First-principles data

r²SCAN gives an O atom (bonded to 2 In, 1 Ga and 1 Zn; 3.26 Å from the defect) at an O vacancy (charge 0; the missing O was bonded to 1 In, 1 Ga and 1 Zn; nearest metals Ga at 1.5 Å, In at 1.9 Å, Zn at 3.0 Å, Zn at 3.4 Å and Zn at 3.7 Å) in amorphous InGaZnO4 of low density (5.24 g/cm³) (remark: such values missed their lab check; a learned potential made the glass) a C_Q(¹⁷O) of 2.88 MHz and a η (EFG) of 0.27.